Calculated properties

With HSE06 on r2SCAN geometries, we obtain for a Zn atom (neighbours O at 1.91, 2.05, 2.05 and 2.07 Å; nearest metal Ga at 2.68 Å; 2.16 Å from the defect) at an O vacancy (charge +2; the missing O was bonded to 4 Zn; nearest metals Zn at 2.0 Å, Zn at 2.1 Å, Zn at 2.2 Å, Zn at 2.8 Å and Zn at 3.3 Å) in amorphous In-Ga-Zn oxide (In:Ga:Zn = 1:1:4) (remark: such values missed their lab check; a learned potential made the glass) a ⁶⁷Zn quadrupole coupling constant (C_Q) of 19.3 MHz and an asymmetry parameter of the nuclear quadrupole interaction of 0.89. Calculations on polar o-HfO2 with 3.12% of the cations replaced by Sr and 1.56% of the O sites left vacant as compensation ((111) film at +2% biaxial strain, one quasi-random Hf31SrO63 cell, single domain, axis 1 the long one and 3 along the polarization as counted from fluorite) with r2SCAN+rVV10 (remark: not checked against measurements) yield a piezoelectric stress coefficient e33 of -1.37 C/m2, a piezoelectric stress coefficient e31 of -2.28 C/m2, a piezoelectric stress coefficient e32 of -1.69 C/m2, a piezoelectric stress coefficient e15 of -0.45 C/m2 and a piezoelectric stress coefficient e24 of 0.51 C/m2. Calculations on a stack of two identically oriented WSe2 monolayers gliding from the AbA BcB to the AbA CaC arrangement (at +1% biaxial strain, sites lettered from the bottom, anions in capitals) with DFT (LDA) (remark: not checked against measurements) yield a 2D stiffness coefficient C11 of a single layer of 123.5 N/m and a 2D stiffness coefficient C12 of a single layer of 22.0 N/m. Calculations on the aqueous oxidation of the Si-C bond of SiF3-CH3 (a cluster model of a low-k organosilicate) by H2O2 (3 further explicit waters, etchant at 1 mol/L, multistep oxidation) with r2SCAN-D4/SMD//B3LYP-D4 (remark: this method missed its lab check; the change with temperature is unreliable) yield a common logarithm of the transition-state theory (TST) rate per bond per second in 1 molar etchant at 80 °C of -0.4. With ωB97X-D3(BJ), we obtain for gaseous GaMeF⁺ (singlet, cation of: fluoro(methyl)gallium) a Ga–C separation of 1.905 angstrom, a Ga–F separation of 1.681 angstrom and a C–Ga–F valence angle of 180 °. With DFT-r2SCAN, we obtain for an O atom (bonded to 4 In; 3.08 Å from the defect) at interstitial H (charge -1; as H on metal; nearest metals In at 1.9 Å, In at 1.9 Å, Zn at 2.8 Å, Zn at 2.9 Å and In at 3.1 Å) in amorphous InZnO_x (In/Zn = 5/1) (remark: not checked against measurements; a learned potential made the glass; usually not the lowest form at this charge; includes a lasting rearrangement of the glass; without the cell's charged background, about 0.2 eV higher per unit of positive charge; with the core hole its sign may differ) a ΔE_B(O 1s, initial state) with respect to the pristine-film O average of 0.22 eV and an initial-state O 1s core-level binding energy shift relative to the same atom in the defect-free structure of 0.18 eV. With optB88-vdW//rev-vdW-DF2, we obtain for the reaction Ru(CH2CHCH2)2(cod)* → Ru(CH2CHCH2)2* + cod* on Ru(0001) (cod: 1,5-cyclooctadiene) (remark: the same calculation in rev-vdW-DF2 missed its lab check; it probably has a faster way to split; only an estimate, as no saddle converged) an activation barrier relative to the adsorbed reactant of 1.64 eV and a TS energy vs. gas-phase reactant of 0.18 eV. Calculations on a (111) slab in vacuum with 5 cation layers cleaved from bulk cubic ZrO2 (space group P-43m) (at -3% biaxial strain, bare, held to its symmetry) with r2SCAN+rVV10 (remark: the same calculation in HSE06 missed its lab check; keeps its phase only while its symmetry is held; the k-mesh can miss a band edge) yield an ionization energy from the bulk VBM at the positive polar surface of 7.32 eV and a bulk-referenced ionization potential of the negatively polarized surface of 7.82 eV. Calculations on NiF* dissociation to Ni* and F* on the Si-terminated NiSi2(111) surface with r2SCAN+rVV10//rev-vdW-DF2 (remark: this method puts whole depositions too far uphill) yield a reaction energy with each species adsorbed separately of -1.78 eV. Calculations on the reaction Mo((CH3)3CN)2(N(CH3)2)2(g) + 4 SiH3Cl(g) → MoSi2(s) + (CH3)3CNH2(g) + CH3C(CH2)CH3(g) + 2 CH3NCH2(g) + 2 SiCl2(g) + 5 H2(g) + NH3(g) with optB88-vdW//rev-vdW-DF2 (remark: this method missed its lab check, putting depositions too far uphill) yield an electronic contribution to the reaction energy of 3.11 eV, a reaction free energy at 200 °C with each gas at 1 bar of -1.70 eV, a reaction free energy at 300 °C with each gas at 1 bar of -2.63 eV and a reaction free energy at 400 °C with each gas at 1 bar of -3.57 eV. Calculations on Al(EtCp)Cl2 adsorbed on Al-terminated RuAl(100) with rev-vdW-DF2 yield a shortest adsorbate-to-substrate Al–Ru bond distance of 2.57 angstrom, a shortest adsorbate-surface Al-Al bond length of 2.75 angstrom, a shortest adsorbate-to-substrate C–Al bond distance of 2.06 angstrom, a shortest adsorbate-to-substrate Cl–Al bond distance of 2.40 angstrom, a maximum C-C bond length within the adsorbate of 1.57 angstrom and an Al–C bond length in the adsorbate of 2.00 angstrom. With HSE06 on r2SCAN+rVV10 geometries, we obtain for centrosymmetric orthorhombic (Pbcn) Hf0.5Zr0.5O2 with Ce dopants on 3.12% of the metal sites (stress-free, one quasi-random Zr16Hf15CeO64 cell) (remark: not checked against measurements) a calculated bandgap (counting any defect levels) of 4.25 eV. Calculations on a Si dangling bond (backed by two Si and one O) with B in place of the Si near the interface of HfO2/SiO2 on Si(001) (0.6 Å into the Si from interface 1, the upper (001) face of Si against SiO2) with HISS (remark: one site in one model; a metastable level in HSE06; its depth differs with its charge; the same calculation in HSE06 missed its lab check) yield a (+2/+1) charge transition level above the Si VBM of 0.01 eV. With r2SCAN with spin–orbit coupling + Boltzmann transport with a constant mean free path, we obtain for orthorhombic CaPdSn2 (Cmcm) (r2SCAN structure, axes a < c < b) (remark: the same calculation in r2SCAN missed its lab check; a component's sign depends on the scattering that is assumed) a normal Hall coefficient at 295 K (low field along a, negative for n-type conduction) of -2.01 ×10⁻¹⁰ m³/C, an ordinary low-field Hall coefficient R_H for B ∥ b at 295 K (negative for electrons) of 3.85 ×10⁻¹⁰ m³/C, an initial slope dρ_H/dB of the ordinary Hall resistivity at 295 K for B ∥ c (negative if electron-like) of 2.85 ×10⁻¹⁰ m³/C and an orientationally averaged weak-field ordinary Hall coefficient at 295 K of 1.56 ×10⁻¹⁰ m³/C. With ωB97M-V//r2SCAN+rVV10, we obtain for the reaction SiH4(g) + Cl* → H* + SiH3Cl(g) (exchange with a surface group; the two bonds swap partners) at a surface Si atom on Cl-covered Si0.5Ge0.5(001)-(2×1) under −2.0% epitaxial strain, commensurate with Si (2.36 nm² cell) (remark: not checked against measurements; one random arrangement of the alloy) a barrier height referenced to the adsorbed state of 1.58 eV, an apparent activation energy (TS relative to the separated reactants) of 1.43 eV, an E_b,rev referenced to the adsorbed products of 1.62 eV and an overall reaction barrier, maximum energy rise from any state to a subsequent state, including product desorption of 1.58 eV. Calculations on gaseous RhCl2 (name: rhodium dichloride) with ωB97X-D3(BJ) yield a zero-point vibrational energy (ZPVE) of 0.057 eV.